Simulation summary

W(110) (clean surface), reaction Mo(cht)(CO)3 → Mo(cht)(CO)2* + CO* (Mo(cht)(CO)3 = tricarbonyl(cycloheptatriene)molybdenum) at a full inhibitor layer of 3-hexyne (bound by hexyne → C6H9* + ½ H2; 3.4 per nm²), 1.48 nm² supercell, gas pressure 10 Pa / transition-state theory on r2SCAN+rVV10 (remark: not checked against measurements; a product has no bond to the surface, and might desorb; an unconfirmed saddle; the product can fall back, so it assumes a further step that takes 1 s; with estimated vibrations) / log₁₀ of the net reaction rate per surface site (s⁻¹) at 150 °C, side reactions ignored: -29.0 / log₁₀ of the net reaction rate per surface site (s⁻¹) at 250 °C, side reactions ignored: -27.0 / log₁₀ of the net reaction rate per surface site (s⁻¹) at 350 °C, side reactions ignored: -25.5
reaction Al(CH3CH(CH2)CH3)2* + TiCpCl3* → Al(CH3CH(CH2)CH3)2Cl* + TiCpCl2* on Al-terminated γ-TiAl(110) / harmonic transition-state theory on optB88-vdW//rev-vdW-DF2 (remark: the same calculation in rev-vdW-DF2 missed its lab check on barriers; only an estimate, as no saddle converged) / log10 of the forward rate constant in s⁻¹ at 200 °C, per site at unit coverages: 6.4 / log10 of the forward rate constant in s⁻¹ at 300 °C, per site at unit coverages: 7.3 / log10 of the forward rate constant in s⁻¹ at 400 °C, per site at unit coverages: 7.9 / log10 of the reverse reaction rate per site in s⁻¹ at unit coverages and 300 °C: 0.8
zirconium disilicide (Cmcm), off-center F on Si's site, 4c Si position, closest atom Si at 2.60 Å / r2SCAN / point-defect relaxation volume from a 216-site supercell calculation: 4.1 Å^3 / nearest defect atom–Zr distance: 2.20 Å / distance of the F defect atom from the centre of its site: 0.86 Å / Bader charge on the F point-defect atom: -0.83 e
electron-induced dipolar dissociation of gaseous MnCl(CO)3 into Cl⁻ and Mn(CO)3⁺ / ωB97M-V//ωB97X-D3(BJ) (remark: not checked against measurements) / thermodynamic threshold energy at 0 K: 6.86 eV
bare monoclinic ZrO2(-111), surface Zr atom (bonded to 6 O, and to Si of the adsorbate; 0.9 Å below the adsorbate-free surface's top heavy atom) beside reacted Si2H6 (split into SiH3 (on O) and SiH3 (on Zr)), coverage 0.75 per nm² / r2SCAN ΔSCF on r2SCAN+rVV10 geometries (remark: its lab check passed, but had no case like this; its calibration, in a metal, may not carry over; other products may be lower; less sure for a transition metal in a compound) / Zr 3d5/2 binding energy (referenced to the vacuum level of the adsorbate-free surface, calibrated to one measured line): 186.32 eV
In-Ga-Zn oxide (amorphous, 1:3:2 metal atomic ratio), In atom (neighbours O at 2.07, 2.12, 2.14, 2.19 and 2.33 Å; nearest metal Ga at 3.00 Å; 2.27 Å from the defect) at an O vacancy (charge +1; the missing O was bonded to 2 In and 2 Zn; nearest metals In at 1.9 Å, In at 2.3 Å, Zn at 2.3 Å, Zn at 2.4 Å and Zn at 3.4 Å) / HSE06 on r2SCAN geometries (remark: not checked against measurements; a learned potential made the glass; this method's Ga and In couplings were 30 to 70% too small in two measured radicals; the isotropic part lacks core polarization; this form is never the stable one in HSE06) / a_iso(¹¹⁵In): 255 MHz / principal ¹¹⁵In hyperfine coupling constant of least magnitude: 253 MHz / middle eigenvalue of the In-115 hyperfine matrix (ordered by magnitude): 254 MHz / ¹¹⁵In hyperfine interaction along the principal axis of strongest coupling: 257 MHz
Co(0001) (clean surface), tetrakis(dimethylamido)hafnium adsorbed on a full inhibitor layer of aniline (bound by aniline → C6H6N* + ½ H2; 2.0 per nm²), less one molecule per cell,, slab cell with a surface area of 1.47 nm² / rev-vdW-DF2//r2SCAN+rVV10 (remark: not checked against measurements; it binds more strongly between the inhibitors) / molecular adsorption energy, E(surface + molecule) − E(surface) − E(molecule): -1.05 eV
an interstitial O2 molecule in amorphous In-Ga-Zn oxide (In:Ga:Zn = 2:1:3), at a site beside a void where it rests at charge 0 as a triplet O2 molecule, with O bonded to Zn at 2.29 Å, and O bonded to In at 2.55 Å / r2SCAN (remark: a learned potential made the glass; not checked against measurements, and a related check on crystals missed; one site in one model; includes a lasting rearrangement of the glass) / (0/-2) thermodynamic transition level below the conduction band edge: 0.82 eV / (-1/-2) thermodynamic transition level below the conduction band edge: 0.84 eV
gas-phase dissociative ionization e⁻ + Ru(PhEt)(C4H6) → Ru(PhEt)⁺ + 1,3-C4H6 + 2 e⁻, PhEt: ethylbenzene, ligand: butadiene / ωB97M-V//ωB97X-D3(BJ) (remark: not checked against measurements) / thermodynamic threshold energy at 0 K: 9.40 eV
amorphous GaZnO_x (Ga/Zn = 1/1), nearest metal to an H on metal at interstitial H (charge -1) / r2SCAN ΔSCF (remark: not checked against measurements; a learned potential made the glass; without the cell's charged background, about 0.2 eV higher per unit of positive charge; some sites include a lasting rearrangement of the glass; most sites probably have a lower form) / average Zn 2p chemical shift at 6 zinc sites from the mean zinc binding energy in the defect-free film: -0.03 eV / lowest Zn 2p binding energy shift among 6 Zn sites with respect to the Zn average in the defect-free film: -0.52 eV / highest zinc 2p binding-energy shift among the 6 sites occupied by zinc, with that element's mean in the defect-free film taken as zero: 0.40 eV
zinc sulphide (F-43m), 90° Shockley partial, Burgers vector b = 1/6⟨112⟩, ξ = ⟨110⟩, glide on (111), lowest-energy core configuration among those tried, dipole supercell, d_core–core = 18 Å / dielectric-dependent r2SCAN hybrid on r2SCAN geometries (remark: not checked against measurements; a split core, whose energy depends on the cell) / average line energy of the S- and Zn-terminated dislocation cores, sum of core, elastic strain and fault terms: 0.606 eV/Å
Nb3Te (Pm-3n), r2SCAN structure / r2SCAN + Boltzmann transport with a constant mean free path (remark: not checked against measurements) / [ρ(B) − ρ(0)]/ρ(0) (orbital, B ⊥ J, mean of three axes, Bλ = 100 T nm): 1.7 % / [ρ(B) − ρ(0)]/ρ(0) (orbital, B ⊥ J, mean of three axes, Bλ = 1000 T nm): 36 % / longitudinal orbital magnetoresistance Δρ/ρ at Bℓ = 100 T nm, averaged over three axes: 0.31 % / longitudinal orbital magnetoresistance Δρ/ρ at Bℓ = 1000 T nm, averaged over three axes: 4.6 %
pre-reaction complex of the gas-phase protolysis TiI4 + CH3CH(CH3)OH → Ti(CH3CH(CH3)O)I3 + HI, singlet state / ωB97X-D3(BJ) / Ti-I bond length (bond that breaks during the reaction): 2.59 Å / Mayer bond order of the Ti–I bond broken in the reaction: 1.08 / H-O bond length (bond that breaks during the reaction): 0.97 Å / Mayer bond order of the H–O bond broken in the reaction: 0.92 / d(Ti–O) for the bond formed by the reaction: 2.16 Å / Ti-O MBO (bond formed on reaction): 0.34
transition state of the gas-phase oxidative addition Ru(dmbd)(CO)2 + CH3CH2I → Ru(C2H5)(dmbd)I(CO)2, singlet path; dmbd: 2,3-dimethylbutadiene / ωB97X-D3(BJ) / interatomic distance R(C-I) of the cleaving bond: 2.53 Å / MBO(C–I) for the breaking bond: 0.59 / distance between the Ru and C atoms of the bond being made: 2.69 Å / MBO(Ru···C) for the bond being formed: 0.30 / distance between the Ru and I atoms of the bond being made: 2.76 Å / MBO(Ru···I) for the bond being formed: 0.58
process BeBr2(g) + e⁻ → BeBr(g) + Br⁺(g) + 2e⁻ / ωB97M-V//ωB97X-D3(BJ) (remark: not checked against measurements) / thermodynamic threshold energy at 0 K: 16.57 eV
atomic H adsorbed on β-Si3N4(0001) with 6.0 NH2 and 6.0 NH per nm², coverage of 0.67 nm⁻² / RPBE-D3//r2SCAN+rVV10 (remark: not checked against measurements; a self-trapped state could be lower) / adsorption energy (negative if bound): -0.20 eV / E_ads (vs. ½ H2): 2.09 eV